Calculated properties

With transition-state theory on HSE06-D3(BJ)//r2SCAN+rVV10, we obtain for (cyclopentadienyl)indium adsorbed on a-HfO2 with a surface OH coverage of 6.7 per nm² (cell footprint 1.19 nm², gas pressure set to 10 Pa) (remark: not checked against measurements; one patch of a glass that a learned potential made) a common logarithm of the fraction of sites occupied by the intact molecule at equilibrium at 250 °C, disregarding reactions of -2.8.
With transition-state theory on rev-vdW-DF2//r2SCAN+rVV10, we obtain for MoO2Cl2 adsorbed on a full inhibitor layer of 2,2,6,6-tetramethyl-3,5-heptanedione (enol) (bound by Hthd → C11H19O2* + ½ H2; 1.7 per nm²), less one molecule per cell, on pristine TiN(100) (cell footprint 1.78 nm², gas pressure set to 10 Pa) (remark: not checked against measurements; its electronic state is in doubt; with estimated vibrations) a common logarithm of the fraction of sites occupied by the intact molecule at equilibrium at 400 °C, disregarding reactions of 0.0.